DFT results

Formula & Space group & System & Method & Result \\
\hline
hexagonal Ga2Mg & P6_3/mmc & (10-12) face, terminated by Ga over Ga and 2 Mg & DFT-r2SCAN & outward relaxation of surface Ga atoms relative to the slab center -0.45 angstrom \\
Y6GaAl2 & Immm & (101) surface, ending in half a plane of Ga over Y & DFT-r2SCAN & outward relaxation of surface Ga atoms relative to the slab center -0.65 angstrom \\
orthorhombic IrMg2Sr & Cmcm & (010) face, terminated by Sr over 2 Mg & DFT-r2SCAN & outward relaxation of surface Sr atoms relative to the slab center -0.07 angstrom \\
Ca2RhNbO6 & P21/c & (010) surface, ending in half a plane of O over half a plane of O, Ca, O, RhNb, O, Ca, 2 O, 2 O and Ca & DFT-r2SCAN & outward relaxation of surface O atoms relative to the slab center -0.07 angstrom \\
BaCuP2O7 & P-1 & (010) surface, ending in 2 O over Cu & DFT-r2SCAN & outward relaxation of surface O atoms relative to the slab center -0.05 angstrom \\
LaPdCd2 & Cmcm & (112) surface, ending in PdCd over LaCd & DFT-r2SCAN & outward relaxation of surface Pd atoms relative to the slab center -0.24 angstrom; outward relaxation of surface Cd atoms relative to the slab center -0.14 angstrom \\
Sr2YbTaO6 & P21/c & (010) surface, ending in O over O and SrO & DFT-r2SCAN & outward relaxation of surface O atoms relative to the slab center -0.36 angstrom \\
BaBi2O5 & Cmcm & (010) surface, ending in 3 O over 2 Bi & DFT-r2SCAN & outward relaxation of surface O atoms relative to the slab center -0.29 angstrom \\
monoclinic V2Mg2CuO8 & P2_1/c & (001) face, terminated by O (out of VO) over O, V (out of VO) and Mg & DFT-r2SCAN & outward relaxation of surface O atoms relative to the slab center 0.16 angstrom \\
tetragonal Ni2YB2C & I4/mmm & (101) face, terminated by half a layer of Y over Ni & DFT-r2SCAN & outward relaxation of surface Y atoms relative to the slab center -0.21 angstrom \\
tetragonal Pt3Ge & I4/mcm & (110) face, terminated by half a layer of Pt over Pt & DFT-r2SCAN & outward relaxation of surface Pt atoms relative to the slab center -0.43 angstrom \\
hexagonal YCoC6N6 & P6_3/mmc & (10-10) face, terminated by 2 N over Y & DFT-r2SCAN & outward relaxation of surface N atoms relative to the slab center 0.26 angstrom \\
PbSe & Pm-3m & (211) surface, ending in PbSe over PbSe & r²SCAN+rVV10 & outward relaxation of surface Pb atoms relative to the slab center -0.24 angstrom; outward relaxation of surface Se atoms relative to the slab center 0.18 angstrom \\
Ba2InGaO5 & Imma & (011) surface, ending in half a plane of In over O & DFT-r2SCAN & outward relaxation of surface In atoms relative to the slab center -0.57 angstrom \\
YVO2(SeO3)2 & Aem2 & (110) surface, ending in O over O and O & DFT-r2SCAN & outward relaxation of surface O atoms relative to the slab center -0.33 angstrom \\
tetragonal Al4Ru5Ge & P4/mmm & (101) face, terminated by half a layer of RuGe over RuAl & DFT-r2SCAN & outward relaxation of surface Ge atoms relative to the slab center -0.18 angstrom; outward relaxation of surface Ru atoms relative to the slab center -0.20 angstrom \\